Calculated properties

Crystal  Symmetry  System  Functional  Result
rutile WO2  -  +1.6% biaxial strain in the (001) plane, other dimensions held  PET-MAD-S 1.6 (machine-learned potential)  E_strained − E_unstrained 12.58 meV atom⁻¹; mean in-plane stress σ∥ (positive = tensile) 11.10 GPa
TlCuZrN2  P-4m2  -  PBEsol  crystal density 7.292 g/cm^3; mean nearest-neighbor separation 2.259 Å; lattice parameter a 3.801 Å; c 6.101 Å; mean distance between the zirconium site and the 4 closest atoms 2.109 Å
HgZnS2  P3m1  +3% uniaxial strain along [11-20]  Stillinger-Weber (force field)  E_strained − E_unstrained 5.289 meV atom⁻¹; uniaxial stress (tension positive) 2.541 GPa
HfTiN  Pm  -  LDA  electronic density of states near the Fermi level (within about 0.4 eV) 0.500 states/eV per atom